At the DFT (PBE) level, a (11-20)-oriented ordered PbS0.5Se0.5 surface [P3m1] (10.1 Å slab) shows a surface energy per unit area of 0.12 J m⁻².

According to DFT (PBEsol), a (110)-oriented TaRuNiAl surface [P4mm] (6.4 Å slab) (remark: doubtful: it includes the strain energy of another functional's geometry) has a surface energy per unit area of 2.17 J m⁻².

According to DFT (PBE), a (010)-oriented Sc5InN6 surface [Cmmm] (6.8 Å slab) has a surface energy per unit area of 1.16 J m⁻².

According to PW91, a (110)-oriented CoAuCuIn surface [F-43m] (6.4 Å slab) (remark: doubtful: it includes the strain energy of another functional's geometry) has a surface energy per unit area of 0.85 J m⁻².

At the EAM (force field) level, a (001)-oriented CoNi surface [Fd-3m] (5.2 Å slab) shows a surface energy per unit area of 1.98 J m⁻².

At the DFT (PBEsol) level, a (001)-oriented InScO3 surface [C2/m] (13.1 Å slab) shows a surface energy per unit area of 0.80 J m⁻².

At the LAK level, the (11-20) surface of MgSiN2 [P3m1] (9.3 Å film) (remark: doubtful: it includes the strain energy of another functional's geometry) shows a surface energy per unit area of 0.94 J m⁻².

At the optB88-vdW level, a (110)-oriented IrPt3 surface [P4/mmm] (7.9 Å slab) (remark: doubtful: it includes the strain energy of another functional's geometry) shows a surface energy per unit area of 2.30 J m⁻².